DFT results

[LAK ΔSCF on r²SCAN geometries] amorphous phase of In-Ga-Zn-O with 1:3:2 cation stoichiometry, metal with a share of the trapped electrons at interstitial H (charge -1; with two electrons trapped on metals) (remark: not checked against measurements; a learned potential made the glass; some sites include a lasting rearrangement of the glass; most sites are probably less stable than at charge +1): 1σ spread of the Ga 2p core-level binding-energy shift over 20 sites where that atom is Ga = 0.28 eV, 1σ spread of the Zn 2p core-level binding-energy shift over 6 sites where that atom is Zn = 0.29 eV
[HSE06 ΔSCF on r²SCAN geometries] amorphous gallium-zinc oxide (1:1 Ga:Zn), nearest metal to an H on metal at an O vacancy holding one H (charge -1; with two electrons trapped on metals) (remark: not checked against measurements; a learned potential made the glass; some sites may ionize in a larger cell; some sites include a lasting rearrangement of the glass): 1σ spread of the Ga 2p core-level binding-energy shift over 11 sites where that atom is Ga = 0.33 eV
[r²SCAN ΔSCF] amorphous phase of In-Ga-Zn-O with 2:3:1 cation stoichiometry, nearest metal to an H on metal at an O vacancy holding one H (charge -1; with two electrons trapped on metals) (remark: not checked against measurements; a learned potential made the glass; most sites may ionize in a larger cell; some sites aren't minima in HSE06; some sites include a lasting rearrangement of the glass; most sites are probably less stable than at charge +1): 1σ spread of the Ga 2p core-level binding-energy shift over 21 sites where that atom is Ga = 0.31 eV
[HSE06 ΔSCF on r²SCAN geometries] amorphous phase of In-Ga-Zn-O with 5:1:6 cation stoichiometry, metal with a share of the trapped electrons at an O vacancy holding one H (charge -1; with two electrons trapped on metals) (remark: not checked against measurements; a learned potential made the glass; most sites may ionize in a larger cell; most sites are probably less stable than at charge +1): 1σ spread of the Ga 2p core-level binding-energy shift over 5 sites where that atom is Ga = 0.31 eV, 1σ spread of the Zn 2p core-level binding-energy shift over 11 sites where that atom is Zn = 0.23 eV
[HSE06 ΔSCF on r²SCAN geometries] melt-quenched amorphous InGaZnO4 (quench rate 3 K/ps), metal atom (of those within 4 Å) whose 1s level changes most at an O vacancy (charge +2) (remark: not checked against measurements; a learned potential made the glass; some sites aren't minima in HSE06; most sites include a lasting rearrangement of the glass): 1σ spread of the Ga 2p core-level binding-energy shift over 11 sites where that atom is Ga = 0.61 eV
[r²SCAN ΔSCF] amorphous phase of In-Ga-Zn-O with 3:1:1 cation stoichiometry, metal atom (of those within 4 Å) whose 1s level changes most at interstitial H (charge +1) (remark: not checked against measurements; a learned potential made the glass): 1σ spread of the Ga 2p core-level binding-energy shift over 4 sites where that atom is Ga = 0.14 eV